Computed values

HISS run on Bi2AuZr6 (P31m, trigonal), Hf_Zr (11-fold site), 1 in 18 finished: density of states within about 0.4 eV of the Fermi level = 0.481 states/eV per atom
GGA-PBEsol run on Fe3V2Si (P6_3/mmc, hexagonal), Ti_V, 1 in 12 finished: density of states within about 0.4 eV of the Fermi level = 1.148 states/eV per atom, spin polarisation near the Fermi level = 0.57 %, net spin moment of the cell = 26.61 μB, largest spin moment on one atom = 1.428 μB
PBEsol+D3(BJ) run on Bi4Se2S (C2/m, monoclinic) finished: density of states within about 0.4 eV of the Fermi level = 0.159 states/eV per atom
r²SCAN run on NbTaTi2C3 (R3m, rhombohedral) finished: density of states within about 0.4 eV of the Fermi level = 0.541 states/eV per atom
vdW-DF3-opt1 run on CoIrV (P6_3/mmc, hexagonal), Ru_Co, 1 in 12 finished: density of states within about 0.4 eV of the Fermi level = 0.779 states/eV per atom
r²SCAN run on Ba2MgAg3Sn4 (C222) finished: density of states within about 0.4 eV of the Fermi level = 0.402 states/eV per atom
LDA run on CoTa2 (I4/mcm, tetragonal) finished: density of states within about 0.4 eV of the Fermi level = 0.934 states/eV per atom
HSE run on TiRu3Al2 (P4/mmm), neutral Ru-on-Al antisite, 24-atom cell finished: density of states within about 0.4 eV of the Fermi level = 0.384 states/eV per atom
r²SCAN run on Co4Ti3ZrGe4 (Pm, monoclinic) finished: density of states within about 0.4 eV of the Fermi level = 0.708 states/eV per atom, energy of mixing from ZrCoGe and TiCoGe in the Pnma structure = 10.49 meV/atom
optB88-vdW run on Sc6RuBi2 (P-62m), neutral H interstitial, 27-atom cell finished: density of states within about 0.4 eV of the Fermi level = 0.942 states/eV per atom
r2SCAN+SOC run on ZnAgAu4Mg2 (P4/mmm, tetragonal), Cu_Mg (14-fold site), 1 in 8 finished: density of states within about 0.4 eV of the Fermi level = 0.275 states/eV per atom
LDA run on Mo8V3 (C2/m, monoclinic), Ti_V (site 2 of 2), 1 in 9 finished: density of states within about 0.4 eV of the Fermi level = 0.594 states/eV per atom
rev-vdW-DF2 run on hexagonal WC (P-6m2), La substituting for W, 1 in 18 (remark: doubtful: the average over energy may be far from the value at the Fermi level itself, and can even change the other way) finished: density of states within about 0.4 eV of the Fermi level = 0.292 states/eV per atom
r²SCAN run on Pt2VS4Te2 (P-1, triclinic), Te_V^0, 36-atom cell finished: density of states within about 0.4 eV of the Fermi level = 0.204 states/eV per atom, spin polarisation near the Fermi level = 44.02 %, net spin moment of the cell = 4.991 μB, largest spin moment on one atom = 1.815 μB
optB88-vdW run on Ga2Mo3VC2 (P3m1, trigonal) finished: density of states within about 0.4 eV of the Fermi level = 0.629 states/eV per atom
HISS run on rhombohedral elemental bismuth, Sr_Bi, 1 in 32 finished: density of states within about 0.4 eV of the Fermi level = 0.194 states/eV per atom